Computed values

AlBr8Cu2In (C2, no. 5), m/n superlattice, m = 1, n = 1 / DSH / calculated bandgap: 5.1 eV